Calculated properties

r²SCAN gives an O atom (bonded to 2 In and 1 Ga; 3.69 Å from the defect) at interstitial H (charge -1; as a hydroxyl; nearest metals Ga at 2.5 Å, Zn at 2.6 Å, Zn at 2.7 Å, In at 2.7 Å and Zn at 2.8 Å) in InGaZnO4 (amorphous, quench rate = 270 K/ps) (remark: such values missed their lab check; a learned potential made the glass; it may ionize in a larger cell; metals trap two of the electrons, and in HSE06 such forms are almost never as stable as charge +1; includes a lasting rearrangement of the glass) a ¹⁷O quadrupole coupling constant (C_Q) of 3.91 MHz and a quadrupolar asymmetry of 0.66.